Simulation summary

Se1 Te1 V1 (P2/m) / DFT-LDA (remark: doubtful: it includes the strain energy of another functional's geometry) / mixing enthalpy with respect to P-3m1 VTe₂ and P-3m1 VSe₂: 5.286 meV atom⁻¹